Calculated properties

With scalar-relativistic LDA, we obtain for an isolated pair of neutral Ar and Zn atoms (lowest electronic state found, classical scattering by the repulsive part of the potential, by centre-of-mass energy) (remark: not checked against measurements) a momentum-transfer cross section (at 100 eV) of 3.33 Å², a momentum-transfer cross section (at 300 eV) of 1.92 Å², a momentum-transfer cross section (at 1000 eV) of 1.01 Å² and a momentum-transfer cross section (at 3000 eV) of 0.487 Å².
With r²SCAN+rVV10, we obtain for 6-atom zinc cluster on the (0001) surface of ruthenium (non-reacted adsorption configuration) (remark: this method missed its lab check; a larger cell may hold a lower, longer shape) an energy of the heaped or upright form less the flat-lying form of 1.08 eV.
With r²SCAN+rVV10//rev-vdW-DF2, we obtain for WI* → W* + I* on Si-terminated tetragonal WSi2(112) (remark: this method puts whole depositions too far uphill) a reaction energy (each species adsorbed separately) of 1.07 eV.
With HSE06, we obtain for a C dangling bond back-bonded to three Si atoms near the interface of SiO2 on the polar faces of 4H-SiC (model 3) (d = 0.9 Å into 4H-SiC, interface 2: SiO2/C-face 4H-SiC(000-1)) (remark: one site in one model; this method failed its lab check) a transition level above valence band of 4H-SiC (0/-1) of 1.82 eV.
With r2SCAN, we obtain for Co substituting for Si at the coincidence interface of Si-terminated CoSi2(111) with Ta-terminated WC-type TaN(0001) (most stable site, one antisite atom per 0.86 nm², matched at 7:12 surface cells, rotated by 10.9°, TaN strained by -2.2% and -2.2%) (remark: an idealized interface, with no sites tried inside the TaN) a shortest Co-Si distance from the antisite atom of 2.35 Å, a shortest Co-Co distance from the antisite atom of 2.62 Å, a Bader charge of the Co antisite atom of -0.11 e, a Hirshfeld magnetic moment of the Co antisite atom of 0.44 μB and a Voronoi volume of the Co antisite atom of 11.5 Å³.
With HSE06 on r²SCAN+rVV10 geometries, we obtain for non-polar orthorhombic (Pbcn) Hf0.5Zr0.5O2 with Sc on 6.25% of the cation sites, compensating vacancies on 1.56% of the O sites and uncompensated vacancies on 1.56% of the O sites (stress-free, one quasi-random Hf15Zr15Sc2O62 cell) (remark: not checked against measurements; an electronic state is unsure) a highest filled level relative to the polar Pca21 phase's (aligned at the anions) of -0.23 eV and a lowest empty level relative to the polar Pca21 phase's (aligned at the anions) of -0.41 eV.
Calculations on nickel-vacancy-assisted migration of nickel-site copper in Ni (path: the lowest for long-range travel) with PBEsol (remark: a rival form or path lies close; the same calculation in RPBE missed its lab check) yield a migration volume (positive if pressure raises the barrier) of 1.6 Å³, a slope of the migration barrier with tensile biaxial strain in the (111) plane (minimum over orientations) of -32 meV/%, a slope of the migration barrier with tensile biaxial strain in the (111) plane (maximum over orientations) of -32 meV/%, a slope of the migration barrier with tensile strain under uniaxial stress along [100] (minimum over orientations) of -85 meV/% and a slope of the migration barrier with tensile strain under uniaxial stress along [100] (maximum over orientations) of 38 meV/%.
Calculations on the point defect Ru_{Hf} in monoclinic HfO2 (charge +2, spin 1, about C1 symmetry, nucleus: O with 1 Ru at 2.11 Å, 3 Hf at 2.21 to 2.29 Å and 2 O at 2.38 to 2.39 Å, 2.11 Å from the atom with the most spin) with DD-PBE0 on HSE06 geometries yield an isotropic ¹⁷O hyperfine coupling a of 2.62 MHz, an axial ¹⁷O hyperfine coupling b (A∥ = a + 2b) of 5.21 MHz, a quadrupole coupling eQVzz/h of ¹⁷O of -7.24 MHz and a net spin on the atom (in its Voronoi cell) of -0.039 electrons.
With r²SCAN ΔSCF on r²SCAN+rVV10 geometries, we obtain for a surface In atom (bonded to 5 O; 3.6 Å below the adsorbate-free surface's top heavy atom) beside reacted (3-dimethylaminopropyl)dimethylindium (split into C6H15InN (on O) and CH3 (on In)) on bare amorphous InGaZnO4 substrate (at a coverage of 0.86/nm²) (remark: its lab check passed, but had no case like this; one small patch, and a learned potential made the glass; other products may be lower) a core-level In 3d5/2 binding-energy shift (relative to the substrate's own line) of 0.03 eV, an initial-state part of the In 3d5/2 shift (relative to the substrate's own line) of 0.09 eV and a final-state (screening) part of the In 3d5/2 shift (relative to the substrate's own line) of -0.06 eV.
Calculations on the gas-phase DI channel e⁻ + SnH3(SH) → 2e⁻ + SnH2(SH)⁺ + H with B2GP-PLYP-D3(BJ)//ωB97X-D3(BJ) (remark: not checked against measurements) yield a thermochemical threshold energy at 0 K of 10.26 eV.
Calculations on the gas-phase dissociative ionization e⁻ + Ni(CO)(CNMe) → Ni(CNMe) + CO⁺ + 2 e⁻ (CNMe: methyl isocyanide) with CCSD(T)//ωB97X-D3(BJ) (remark: not checked against measurements; some of this molecule's thresholds have a large triples correction) yield a thermochemical threshold energy at 0 K of 16.16 eV.
With PBE0-D3(BJ)//ωB97X-D3(BJ), we obtain for the formation of the CHFCl⁺/Br⁻ ion pair in electron collisions with free CHFClBr molecules (remark: not checked against measurements) a thermochemical threshold energy at 0 K of 7.92 eV.
Calculations on Al(CH2CHCH2)Cl2* on Al/Rh-terminated RhAl(110) with detailed balance with unit sticking on optB88-vdW//rev-vdW-DF2 (remark: the same calculation in rev-vdW-DF2 missed its lab check on binding energies) yield a log10 of the desorption rate constant in s⁻¹ (200 °C) of -6.7, a log10 of the desorption rate constant in s⁻¹ (300 °C) of -2.3 and a log10 of the desorption rate constant in s⁻¹ (400 °C) of 0.9.
With rev-vdW-DF2, we obtain for the band of the wag of CH2 bonded to C and Si (mixed with the rock of CH3 bonded to C; one mode per cell) at the reacting site after the step O-H* + Si(nPr)(OMe)3 → O-Si(nPr)(OMe)2* + MeOH on (101) surface of α-cristobalite SiO2 with 4.9 Q³ silanols/nm² (computational cell 1.6 nm² in area) (remark: not checked against measurements; the product may have lower forms) an infrared intensity (per cell, field normal to the surface) of 1.2 km/mol.
Calculations on an O atom (of a hydroxyl; neighbours Zn at 1.98 Å (which has 4 O), Zn at 2.00 Å (4 O), Zn at 2.09 Å (4 O); H at 1.022 Å; 1.02 Å from the defect) at interstitial H (charge +1; as a hydroxyl; nearest metals Zn at 2.3 Å, Zn at 2.3 Å, Zn at 2.7 Å, Zn at 2.7 Å and Ga at 2.8 Å) in amorphous phase of In-Ga-Zn-O with 2:1:3 cation stoichiometry with r²SCAN ΔSCF (remark: a learned potential made the glass; without the cell's charged background, about 0.2 eV higher per unit of positive charge) yield a core-level O 1s binding-energy shift (relative to its element's mean in the defect-free film) of 0.92 eV.
Calculations on an O atom (bonded to 4 In at 2.07 to 2.41 Å) in amorphous phase of In-Ga-Zn-O with 10:1:1 cation stoichiometry (defect-free, melt-quenched sample 3) with HSE06 on r²SCAN geometries (remark: such values missed their lab check; a learned potential made the glass) yield a quadrupole coupling C_Q of ¹⁷O of 3.88 MHz.